Calculated properties

| Crystal | Symmetry | Case | Method | Remark | Result |
|---|---|---|---|---|---|
| the reaction Rh(cod)(Cp)* + H* → Rh(cod)* + CpH* on Rh(111) | - | cod: 1,5-cyclooctadiene | harmonic transition-state theory on optB88-vdW//rev-vdW-DF2 | the same calculation in rev-vdW-DF2 missed its lab check on barriers; the path may rise further; only an estimate, as no saddle converged | 200 °C forward rate constant per site at unit coverages, log10(k/s⁻¹) 2.8; 300 °C forward rate constant per site at unit coverages, log10(k/s⁻¹) 4.5; 400 °C forward rate constant per site at unit coverages, log10(k/s⁻¹) 5.7; log10 kb (s⁻¹ per site, unit coverages) at 300 °C -8.2 |
| wurtzite Al0.67Sc0.33N with 8.33% La on the cation sublattice | - | (0001) film, -3% biaxial strain, one Al28Sc16La4N48 SQS | GGA-PBEsol | the same calculation in r2SCAN+rVV10 missed its lab check | k_t² 9.7 % |
| β-Si3N4(0001) with mixed OH/NH termination (6.0 and 6.0 groups per nm², respectively) | - | inhibitor layer of bis(dimethylamino)dimethylsilane (bound by SiMe2(NMe2)2 + H* → SiC4H12N* + C2H7N), inhibitor coverage 0.7 nm⁻² (molecules), 1.50 nm² cell | r²SCAN+rVV10 | the slab has a lower form | van der Waals footprint of the molecules as a fraction of the surface area 0.29; maximum pinhole diameter 7.3 Å; mean vertical distance from the surface to the molecules' topmost atoms 3.6 Å |
| Rh6 cluster adsorbed on clean NiAl(110) | - | no reaction with the surface | RPBE | the same calculation in r2SCAN+rVV10 missed its lab check; a larger cell may hold a lower, longer shape | energy of the heaped or upright form less the flat-lying form 0.96 eV |
| SiO2(101) (α-cristobalite, 4.9 single silanols/nm²) | - | band of the bend of HfH bonded to five C, N and O (mixed with the torsion of OH bonded to Si; one mode per cell) at the reacting site after the step O-Hf(C5H5)(NMe2)2* → O-HfH(C5H5)(NMe2)* + MeN=CH2 (earlier: HfCp(NMe2)3 binds at O-H and loses NMe2 as HNMe2), slab model with a cell area of 1.6 nm² | r²SCAN+rVV10 | such values missed their lab check in r2SCAN+rVV10; the product may have lower forms | wave number (harmonic) 764 cm^-1; harmonic wavenumber with deuterium substituted for hydrogen 545 cm^-1 |
| amorphous InGaZnO4 quenched at 270 K/ps | - | O atom (bonded to 3 Ga; 2.98 Å from the defect) at an O vacancy holding one H (charge -1; as H on metal; the missing O was bonded to 1 In, 1 Ga and 2 Zn; nearest metals Ga at 1.9 Å, In at 2.2 Å, Zn at 2.2 Å, Zn at 2.7 Å and Zn at 3.6 Å) | r²SCAN | not checked against measurements; a learned potential made the glass; it may ionize in a larger cell; metals trap two of the electrons, and in HSE06 such forms are almost never as stable as charge +1; without the cell's charged background, about 0.2 eV higher per unit of positive charge; with the core hole its sign may differ | initial-state O 1s core-level shift (CLS) from the mean O binding energy in the defect-free film -0.03 eV; initial-state O 1s core-level binding energy shift relative to the same atom in the defect-free structure -0.11 eV |
| reaction Ni(EtCp)2(g) + 3 AlH3(N(CH3)3)(g) → NiAl3(s) + 2 cyclo[C(CHCH3)CHCHCHCH](g) + 3 N(CH3)3(g) + 11/2 H2(g) | - | - | RPBE//rev-vdW-DF2 | this method missed its lab check, putting depositions too far uphill | reaction energy without zero-point or thermal corrections -1.14 eV; Gibbs reaction energy at 200 °C, all gases at 1 bar each -5.51 eV; Gibbs reaction energy at 300 °C, all gases at 1 bar each -6.31 eV; Gibbs reaction energy at 400 °C, all gases at 1 bar each -7.13 eV |
| clean W(110) | - | reaction [C5H7O2]* + AlMe2(OiPr) → Me* + [C5H7O2]AlMe(OiPr)* (AlMe2(OiPr) = isopropoxodimethylaluminium) at a full inhibitor layer of acetylacetone (enol) (bound by Hacac → C5H7O2* + ½ H2; 2.7 per nm²), 1.48 nm² periodic slab model | rev-vdW-DF2//r²SCAN+rVV10 | not checked against measurements | energy of the adsorbed products relative to the separated reactants -0.35 eV |
| 3R-moly disulfide | R3m | Mo-site Si, each chemical potential set to the energy per atom of the pure element | rev-vdW-DF2 with HSE06 band edges | not checked against measurements | formation energy with the Fermi level at midgap 3.80 eV; ground-state defect charge for EF − EV = Eg/2 -1 e |
| Si(100)-(2×1):Cl with one Cl per dimer atom | - | etch step (*Si)2(*SiCl)SnCl + HCl(g) → (*Si)2SnCl2 + *SiHCl (HCl breaking the Sn-Si dimer bond; Sn in place of the reacting Si atom), lateral cell size: 1.18 nm² | r²SCAN+rVV10 | its k-points omit Γ, so the gap may be too wide | calculated thin-slab energy gap before the reaction step, taking surface states into account 1.48 eV; calculated E_gap (thin slab, incl. surface states, TS) 1.37 eV; calculated energy gap Eg of the thin slab with its surface states after reaction, before product desorption 1.44 eV |
| gas-phase electron–CoH2F collision process yielding the CoHF⁺ fragment ion, a neutral H atom and 2 free electrons | - | - | r²SCAN-D4//ωB97X-D3(BJ) | not checked against measurements; a ground state's spin is unsure; a species has a lower, rearranged form | thermodynamic threshold energy at 0 K 11.25 eV |
| amorphous In-Ga-Zn oxide (In:Ga:Zn = 2:1:3) | - | In atom (neighbours O at 2.06, 2.10, 2.15, 2.18 and 2.21 Å; nearest metal Zn at 3.07 Å; 4.63 Å from the defect) at an O vacancy holding one H (charge 0; as H on metal; the missing O was bonded to 2 In and 2 Zn; nearest metals Zn at 1.9 Å, In at 2.0 Å, Zn at 2.0 Å, In at 2.5 Å and In at 3.5 Å) | r²SCAN | not checked against measurements; a learned potential made the glass; it may ionize in a larger cell; this method's Ga and In couplings were 30 to 70% too small in two measured radicals; the isotropic part lacks core polarization; this form is never the stable one in HSE06 | Fermi contact term for ¹¹⁵In 109 MHz; ¹¹⁵In hyperfine interaction along the principal axis of weakest coupling 108 MHz; principal value of A(¹¹⁵In) with the second-largest magnitude 109 MHz; A_max(¹¹⁵In) (hyperfine principal value of largest magnitude) 111 MHz |
| Hf0.5Zr0.5O2 (polar orthorhombic Pca2₁) doped with Ca on 3.12% of the cation sublattice and charge-balanced by vacancies on 1.56% of O sites | - | (001) film, +1% biaxial strain, Zr16Hf15CaO63 SQS cell, single domain, axis 1 = long axis, axis 3 ∥ P (fluorite reference) | LDA | not checked against measurements | elastic tensor component C44 85 GPa; elastic tensor component C55 83 GPa; elastic tensor component C66 115 GPa |
| one Ir atom on a free-standing pristine WSe2 monolayer with the trigonal prismatic 1H structure | - | at the lowest-energy site | r²SCAN+rVV10 | - | out-of-plane distance from the centre plane of the sheet 1.31 Å; net Bader charge of Ir -0.43 e; Hirshfeld atomic spin moment, Ir 0.29 μB; total magnetic moment 1 μB; minimum Ir–W distance 2.25 Å; minimum Ir–Se distance 2.35 Å |
| monoclinic hafnium(IV) oxide | - | complex of O-site C and Hf-site Sn, charge -2, on the O site with 4 Hf at 2.14 to 2.25 Å, atom: Sn with 1 C at 2.05 Å and 5 O at 2.07 to 2.34 Å, part of the defect | PBEsol ΔSCF on r²SCAN geometries | such values missed their lab check, which had only other elements | Sn 3d XPS chemical shift vs. Sn on the Hf site (q = 0) -1.21 eV |
| SiHCl_ad → SiCl_ad + H_ad on TiSi2(021) (C49 phase, Si termination, axes b > c > a) | - | - | r²SCAN+rVV10//rev-vdW-DF2 | not checked against measurements | energy change of the surface reaction, each species adsorbed on its own -0.50 eV |
| (100) HfF4 surface | - | ligand transfer F* + Ga(NMe2)3 → NMe2* + GaF(NMe2)2, which hands NMe2 to a top Hf atom (originally bonded to 6 F), in-plane supercell area: 1.52 nm2 | HSE06-D3(BJ)//r²SCAN+rVV10 | r2SCAN+rVV10 missed its lab check on barriers; a higher saddle may lie on the way; a lower path may exist | E(TS) − E(adsorbed state) 0.85 eV; ETS − E_separated reactants -1.60 eV; Ea,rev (from the adsorbed products) 0.30 eV; maximum energy climb along the path through desorption, from any state to a later one 2.39 eV |
| (2,4-dimethylpentadienyl)(ethylcyclopentadienyl)ruthenium adsorbed on bare θ-TaN(0001), ending in Ta | - | molecularly adsorbed at 1.12 per nm² | r²SCAN+rVV10 | the program warned about an electronic state; partly dissociated, with a bond stretched by over 18%; the surface is metastable, as it has a lower form; at best metastable, as a reacted form is lower in r2SCAN+rVV10 | surface deformation energy 0.46 eV; adsorbate deformation energy 9.28 eV; interaction energy between the distorted adsorbate and distorted surface -15.27 eV; dispersion component of the adsorption energy from the nonlocal correlation functional -1.41 eV |
| Mo (molybdenum) | Im-3m | interstitial F atom, energetically preferred site, F with 4 neighboring Mo | r²SCAN | rough, from a coarse k-mesh | relaxation volume 11.5 Å³ |
| antipolar orthorhombic (Pbca) ZrO2 with Be on 3.12% of the cation sites and compensating vacancies on 1.56% of the O sites | - | stress-free, one quasi-random Zr31BeO63 cell | GGA-PBEsol | not checked against measurements | min(apc, bpc, cpc) 5.009 Å; intermediate-length cell edge in the pseudocubic setting 5.082 Å; largest pseudocubic lattice parameter 5.255 Å |
| gas-phase dissociative electron attachment e⁻ + Ru(C6H6)(cod) → Ru(C6H6)⁻ + cod | - | cod: 1,5-cyclooctadiene | ωB97M-V//ωB97X-D3(BJ) | not checked against measurements | thermodynamic threshold energy at 0 K 3.23 eV |
| wurtzite GaN | P63mc | Sb on N's site, net spin 1 μB at charge +3 and 2 μB at charge +2 | DD-r²SCAN + one-dimensional multiphonon theory with HSE06 coupling | the spin is unsure; one vibration describes it poorly; other routes probably dominate; such values missed their lab check badly, and real capture can be far faster | electron capture cross section by direct multiphonon emission at room temperature for the defect in charge state +3 2.3e-19 cm² |
| ferroelectric Pca2_1 Hf0.5Zr0.5O2(001) film sandwiched between Mo(110) electrodes under short-circuit conditions | - | 8 cation planes thick, ordered alloy, bcc Mo strained to fit the film, abrupt single-domain model, polarization counted from cubic fluorite, with Ti in place of all the outermost cations at its top interface, polarized away from the top interface | HSE06 band edges on the r²SCAN+rVV10 line-up | this method missed its lab check | Φn (P pointing away from the interface) 1.69 eV; electron SBH at the interface on the head side of the polarization vector 1.93 eV; p-type SBH (polarization away from the interface) 4.08 eV; hole barrier Φh at the interface with positive bound polarization charge 3.84 eV |
| clean Ir(111) | - | reaction MoCl5 → MoCl4* + Cl*, 1.02 nm² slab cell, gas phase at 10 Pa | transition-state theory on r²SCAN+rVV10 | this method missed its lab check on sticking probabilities; the product can fall back, so it assumes a further step that takes 1 s | base-10 logarithm of the per-site net rate in s⁻¹ at 150 °C, assuming no competing reactions 3.4; base-10 logarithm of the per-site net rate in s⁻¹ at 250 °C, assuming no competing reactions 2.9; base-10 logarithm of the per-site net rate in s⁻¹ at 350 °C, assuming no competing reactions 2.5; base-10 logarithm of the per-site net rate in s⁻¹ at 450 °C, assuming no competing reactions 2.3 |